Formula & Space group & Theory & Average volume per atom [Å³/atom] \\
\hline
Zr5Si2P2 & Cmce & r2SCAN & 18.3 \\